Calculated properties

Formula; Symmetry; System; Theory; Remark; Result
CdSr2As2; Cmc2_1, #36; tin incorporated on the arsenic sublattice (Sn_As) (6-fold site), 1 in 12; r²SCAN; -; "lattice constant a 4.509 Å; lattice constant b 17.06 Å; lattice constant c 7.652 Å; mean distance from the doped site to its 2 nearest neighbours 2.817 Å; change in volume per atom 1.456 %"
Mg2Ga2S5; P-3m1; neutral Ga vacancy, 36-atom cell; PBEsol+SOC; -; "net spin moment of the cell 2.996 μB; largest spin moment on one atom 0.897 μB; largest orbital moment on one atom, in size 0.003 μB"
Ga3VHf4; I4/mcm, #140; -; HSE; -; computed band gap 0.00 eV
InIr2Mg; Fm-3m, #225; neutral magnesium antisite on the indium site (Mg_In), 32-atom cell; DFT-LDA; -; density of states within about 0.4 eV of the Fermi level 0.457 states/eV per atom
SnGe9Si6; R3m, #160; neutral germanium-site vacancy (V_Ge) (site 8 of 9), 48-atom cell, from the pure elements; vdW-DF-cx; doubtful: it includes the strain energy of another functional's geometry; formation energy 1.85 eV
AlGa2InS6; C2/c, #15; -; r²SCAN+SOC; -; volume 20.4 Å³/atom
VTa4C5; I4/mmm, #139; nitrogen incorporated on the carbon sublattice (N_C) (next to 6 Ta), 1 in 25; r²SCAN; doubtful: the cells may differ in a second way, such as a distortion that only some of them made, so their differences needn't come from the stated change; substitution energy -0.89 eV
PdCo3Fe2; P3m1, #156; -; PET-OMat-S (machine-learned potential); -; "elastic constant C44 45.97 GPa; Poisson's ratio (Hill average) 0.273"